We ran GGA-PBEsol on a (0001) film of CoNi3Cu2 (about 12 Å thick, with Pt for the outermost Ni) and found that its net spin moment is 0.43 μB/atom.